First-principles data

Ba₃Sr₃Sn₂PbGe₃ (C2) by r²SCAN → volume 34.6 Å³ per atom
LaPdCuSn2 (P4/nmm), (100) surface, 9.0 Å film by HSE06 (remark: doubtful: it includes the strain energy of another functional's geometry) → surface energy 1.07 J/m²
Y₅NiSe₄ (I4/m) by LDA (remark: doubtful: it includes the strain energy of another functional's geometry) → formation energy -1.58 eV per atom
Ca₂LaAu₂ (P4/mbm) by PBEsol → volume 26.9 Å³ per atom
scheelite-type RbO₄I, (001) face, 12.9 Å thin film by r²SCAN → electron affinity 4.70 eV
DyAg2In (Fm-3m) by PBEsol → density of states within about 0.2 eV of the Fermi level 2.396 states/eV per atom, mean Fermi velocity 1.231 10⁵ m/s, spin polarisation near the Fermi level -82.95 %, largest spin moment on one atom 4.706 μB
CeOsSi₃ (I4mm), (100) face, 6.2 Å thin film by r²SCAN+rVV10 → density of states within about 0.2 eV of the Fermi level 1.137 states/eV per atom
YTaGe (I4/mmm), neutral V_Ta defect, pure-element reservoirs, 30-atom supercell by WC (remark: doubtful: it includes the strain energy of another functional's geometry) → formation energy 2.28 eV